{"formula": "α-cristobalite SiO2(101) surface with 4.9 single silanols/nm²", "case": "etch step (*O)SiF2(CH3) + HF(g) + NH3(g) → *OH + NH3(g) + SiF3(CH3)(g) (HF breaking the last Si-O back bond, with NH3 as the proton's relay), computational cell spanning 1.63 nm² in the surface plane", "xc": "r2SCAN+rVV10", "d(O–H) of the new bond in the product [Å]": 0.96}